Calculated properties

At the mBJ level, triclinic GeC2N2Se2 (P-1) shows a CBM effective mass of 0.83 m_0.

According to PET-OMat-S (machine-learned potential), tetragonal Co2WSi3 (P-4m2) has a cell volume per atom of 13.7 Å³ per atom.

At the PET-OMat-S (machine-learned potential) level, HfFe4Zr (F-43m) (-2% uniaxial strain along [001]) shows a strain energy of 2.537 meV per atom and a stress along the uniaxial loading direction (positive for tension) of -2.834 GPa.

According to HSE06+D3, monoclinic SiTe (C2) has a minimum first-shell coordination distance d_min of Te of 2.523 Å and a longest Te–neighbour distance in the first coordination sphere of 2.524 Å.